Computed values

We ran PBEsol on a vacant N lattice site in BN (boron nitride) in #216 (net charge +1 e) (remark: from a small supercell, whose images affect the defect strongly; a lower structure may have been missed; this charge state may not be the stable one) and found that its distance of the 4 nearest-neighbour B atoms from the vacant lattice site is 1.65 Å.